According to LAK on r²SCAN geometries, an O atom (bonded to 1 In, 2 Ga and 1 Zn; 2.55 Å from the defect) at interstitial H (charge -1; as H on metal; nearest metals Zn at 1.6 Å, Zn at 1.7 Å, Ga at 2.7 Å, Zn at 3.1 Å and In at 3.1 Å) in amorphous InGaZnO4 of low density (5.24 g/cm³) (remark: such values missed their lab check; a learned potential made the glass; usually not the lowest form at this charge) has a ¹⁷O C_Q of -3.01 MHz. According to HSE06-D3(BJ)//r²SCAN+rVV10, the reaction O-H* + SiMe3(NMe2) → O-SiMe3* + HNMe2 (first ligand exchange) on α-cristobalite SiO2(101) with 2.4 OSiMe3 and 2.4 OH per nm² (1.63 nm² slab cell) (remark: not checked against measurements) has an E_ads of the unreacted molecule (negative = bound) of -0.52 eV, an overall reaction energy, from separated reactants to separated products of -0.87 eV, a ΔE_rxn from the separated reactants to the adsorbed products, prior to desorption of -1.15 eV and a desorption energy of the gas-phase product of 0.29 eV. At the transition-state theory on PBE0-D3(BJ) with Lindemann falloff level, the gas-phase reaction Al(C2H5)2(acac) → AlH(C2H5)(acac) + C2H4 (acac: acetylacetonate) (remark: the same calculation in ωB97M-V missed its lab check on main-group rates) shows a log10 of the rate constant in s⁻¹ at 300 °C in 100 Pa of N2 of -6.9. At the HSE06 on r²SCAN geometries level, a Zn atom (bonded to 4 O; 2.29 Å from the defect) at an O vacancy holding one H (charge +1; as H on metal; the missing O was bonded to 1 In and 3 Zn; nearest metals Zn at 2.0 Å, In at 2.1 Å, Zn at 2.4 Å, Zn at 2.5 Å and Zn at 3.4 Å) in amorphous 3:1:2 indium-gallium-zinc oxide (remark: such values missed their lab check; a learned potential made the glass) shows a ⁶⁷Zn NQCC (C_Q) of 36.1 MHz. At the rev-vdW-DF2 on r²SCAN+rVV10 geometries level, the reaction Si-CH3 + HCl → Si-Cl + CH4 of one molecule with one Si-CH3 bond in organosilicate glass (SiCOH) with two methyl groups to three Si (modelled as Si27C18O45H54) (at one 1.84 Å bond picked for a low transition state, with the attacked Si bonded to 3 O and 1 C, and the leaving C to 3 H and 1 Si at angles of 109°, 112° and 112° to the bond) (remark: barely checked against measurements; the glass is a bond-switching model; probably about 0.2 eV too low, to judge by coupled cluster on molecules) shows a relative TS energy ΔETS (w.r.t. the gas-phase reactant and guest-free glass) of 1.28 eV and an activation barrier ΔE‡ referenced to the molecule's most stable precursor state at the bond of 1.64 eV. At the r2SCAN level, Ga replacing W at the peak of the γ-surface path for a 1/2[11-1] displacement on (112) in tungsten [Im-3m] (remark: not checked against measurements) shows a segregation energy at the site closest to the fault plane (negative = bound) of -1.007 eV. At the LAK with a full core hole on r²SCAN geometries level, an O atom (neighbours In at 2.09 Å (which has 5 O), In at 2.12 Å (5 O), In at 2.23 Å (7 O)) in amorphous form of In2O3 (quenched structure 1, no defects, broadening of 1 eV, energy axis shifted so the ZnO peak matches experiment) (remark: not checked against measurements; a learned potential made the glass) shows an O K-edge absorption cross section at the 1st of 4 peaks of 0.99 Mb, an O K-edge XAS intensity at the top of peak 2 of 4 (as a cross section) of 0.64 Mb, an oxygen K-edge X-ray absorption cross section at peak 3 of 4 of 0.75 Mb and an O K-edge XAS peak cross-section (peak 4 of 4) of 0.48 Mb. At the B2GP-PLYP-D3(BJ)//ωB97X-D3(BJ) level, the gas-phase dissociation MnO3Cl → MnO3 + Cl (remark: not checked against measurements; the double hybrid and the other functionals disagree) shows a ΔE_diss(0 K) of 3.80 eV.